Simulation summary

Cu3Ti4 in No. 139 / SOGGA / N(E) within ~0.2 eV of EF: 0.614 states/eV per atom
Ni6Cu5Al in Immm / PET-OMat-S (machine-learned potential) (remark: without LO-TO splitting) / highest Γ-point phonon frequency: 323 cm-1
Pt3Cu3Ga2 in Pmmm, on the lattice of Ag3Cu3Ga2 / r2SCAN / N(E) within ~0.2 eV of EF: 0.258 states/eV per atom / polycrystalline shear modulus in the Voigt-Reuss-Hill approximation: 46.34 GPa / polycrystalline Young's modulus (Hill): 124.4 GPa / Hill-averaged Poisson ratio: 0.342 / polycrystalline longitudinal sound velocity: 3.849 km/s / polycrystalline transverse sound velocity: 1.885 km/s
Hg2Pb3Se5 in No. 166 / PBEsol / computed Eg: 0.00 eV
COS in No. 160, pressurized to 3 GPa / r2SCAN+D3(BJ) / hole effective mass mh* harmonically averaged over directions: 2.626 mₑ
ordered Cs0.5K0.5PbAs in No. 156 / HSE06 / computed Eg: 0.70 eV
La2MnIr3As4 in P-4m2 / r2SCAN / volume per atom: 19.1 Å3/atom
ordered Fe3Si0.5Ge0.5 in No. 123, spin polarization neglected / r2SCAN (remark: doubtful: it includes the strain energy of another functional's geometry) / energy difference E − E(FM start): 650.7 meV per Fe atom
AsCdGeP in No. 1 / PET-OMAD-S (machine-learned potential) / bulk modulus K: 65 GPa
tetragonal LaO4V in No. 141 / r2SCAN (remark: doubtful) / hole effective mass mh* harmonically averaged over directions: 1.566 mₑ
AgAu5Sb in No. 123, -4.5% (100) biaxial strain, out-of-plane dimension fixed / vdW-DF / N(E) within ~0.2 eV of EF: 0.374 states/eV per atom / strain energy: 61.47 meV per atom / avg. in-plane stress (+ = tension): -11.58 GPa
BiO4Sc in No. 65, (010)-plane biaxial strain: +1% / evGW0@r2SCAN / computed lowest direct band-gap energy E_dir: 1.845 eV / median photon energy of the optical transitions: 8.061 eV
Al2Co3Cu3 in No. 38, (001)-plane biaxial strain: +0.75% / MACE-MPA-0 (machine-learned potential) / strain energy: 0.983 meV per atom / avg. in-plane stress (+ = tension): 1.750 GPa
O8Sc4Si in No. 12 / MACE-MPA-0 (machine-learned potential) / volume per atom: 11.7 Å3/atom
Fe2Pd9Bi in P4/mmm / r2SCAN / volume per atom: 15.4 Å3/atom
AsCr3 in No. 223 / PBEsol / computed Eg: 0.00 eV
Au4Ni2TaV in No. 21 / PET-OMat-S (machine-learned potential) / bulk modulus K: 170 GPa
ordered W1.5Mo0.5CuAl5 in No. 123 / HSE06 (remark: doubtful: the average over energy may be far from the value at the Fermi level itself, and can even change the other way) / N(E) within ~0.4 eV of EF: 0.075 states/eV per atom
O4SnW in No. 52 / HSEsol / computed Eg: 2.13 eV; vs measured: band gap = 1.7 eV (α, orthorhombic)
Ga2InP2Sb in No. 44, +1.5% (010) biaxial strain, out-of-plane dimension fixed / PET-OMAD-S (machine-learned potential) / strain energy: 4.730 meV per atom / avg. in-plane stress (+ = tension): 2.016 GPa
S4SeTi in No. 10, (100)-plane biaxial strain: -2.4% / r2SCAN+D3(BJ) / median photon energy of the optical transitions: 2.512 eV / strain energy: 13.75 meV per atom / avg. in-plane stress (+ = tension): -4.546 GPa
CrInPt2 in No. 123, (001)-plane biaxial strain: -2.4% / LDA / net magnetic moment μ: 0.00 Bohr magnetons per atom
N2STe2Y4 in No. 12, -0.8% uniaxial strain parallel to [001] / r2SCAN / strain energy: 0.260 meV per atom / uniaxial stress (+ tensile, − compressive): -0.371 GPa
O4SiTi in No. 88, [110] axis strained by +4.5%, remaining dimensions unchanged / QSGW / computed Eg: 4.85 eV